[SG4] InSbO3 (R3m), at 1.5 GPa: lowest optical phonon frequency at Γ (imaginary shown as negative) = 122.2 1/cm, one-third of the trace of the high-frequency dielectric tensor = 4.508, static refractive index n(0) averaged over directions = 2.123, refractive index difference ne − no = -0.083
[PET-OMAD-S (machine-learned potential)] LuBiO3 (R-3), at 4 GPa: volume = 14.3 Å³/atom
[revTPSS] SrLaZn2Sb2 (P-3m1): volume = 26.3 Å³/atom
[MACE-MPA-0 (machine-learned potential)] TiNbV4 (F-43m): volume = 14.9 Å³/atom